Simulation summary

compound; system; theory; remark; result
a-SiCN:H (39 at.% H, Si36N22C28H54); reaction Si-CH3 + H2 → Si-H + CH4 of one molecule with one Si-CH3 bond, one bond selected for low E_product, r = 1.85 Å, θ(Si–C–X) = 108°/110°/114°, nearest neighbors of attacked Si: 2 N and 2 C, of leaving C: 3 H and 1 Si; r²SCAN on r²SCAN+rVV10 geometries; "barely checked against measurements; the glass is a bond-switching model; other bonds change too; probably about 0.2 eV too low, to judge by coupled cluster on molecules"; "energy of the activated complex relative to the free gas and the bare glass 2.88 eV; activation energy E_a from the lowest-energy pre-reaction state at the bond 2.85 eV"
electron-impact dissociative attachment of GaF2 gas forming GaF and F⁻; -; B2GP-PLYP-D3(BJ)//ωB97X-D3(BJ); not checked against measurements; thermochemical onset at 0 K -0.43 eV
wurtzite GaN with Mg on 33.3% of the cation sites and Nb on 16.7% of the cation sites; stress-free, one quasi-random Ga24Mg16Nb8N48 cell, lowest unconstrained path found for polarization reversal in 48 formula units; DFT-LDA; not checked against measurements; ferroelectric switching energy barrier 56.9 meV per formula unit
a Ge dangling bond (backed by two Si and one Ge) near the interface of SiO2 on relaxed Si0.5Ge0.5(001); 0.5 Å into the Si0.5Ge0.5 from interface 2, total charge 0, reaction: Ge• + H2 → Ge-H + H; LC-ωPBE; "one path at one site in one model; the released atom ends up bonded, not free; the same calculation in HSE06 missed its lab check"; "transition-state energy relative to the isolated neutral dangling bond and gas-phase H2 1.36 eV; E_FS relative to neutral DB + H2(g) -0.13 eV; total-energy change from separated reactants to separated products 1.09 eV"
gas-phase dissociative ionization e⁻ + ZrCpBr → ZrBr + Cp⁺ + 2 e⁻; -; PBE0-D3(BJ)//ωB97X-D3(BJ); "not checked against measurements; a ground state's spin is unsure"; thermochemical onset at 0 K 13.17 eV
β-Si3N4(0001) surface with 6.0 NH2 groups and 6.0 NH groups per nm²; etch step (*N)2(*NH)Si(OH) + HF(g) + H2O(g) → (*N)2SiF(OH)···*NH2 + H2O(g) (HF adding across the Si-N back bond (to *NH), with H2O as the proton's relay), 1.50 nm² slab model; transition-state theory on RPBE//r²SCAN+rVV10; "r2SCAN+rVV10 missed its lab check on barriers; the products lie above the transition state"; "log₁₀[k(25 °C)/s⁻¹] for reaction from the adsorbed complex -10.2; log₁₀[k(250 °C)/s⁻¹] for reaction from the adsorbed complex -0.8; log₁₀[k(600 °C)/s⁻¹] for reaction from the adsorbed complex 4.2"
antipolar orthorhombic (Pbca) Hf0.5Zr0.5O2; clamped to the polar phase's (001) plane at +2% biaxial strain, in its own lowest orientation, one quasi-random Hf16Zr16O64 cell; r²SCAN+rVV10; not checked against measurements; energy relative to the polar o-phase (Pca2_1) film -23.2 meV per formula unit
gas-phase dissociation TaF5(py) → TaF4(py) + F; py: pyridine; B2GP-PLYP-D3(BJ)//ωB97X-D3(BJ); not checked against measurements; energy required to break the bond at T = 0 K 6.36 eV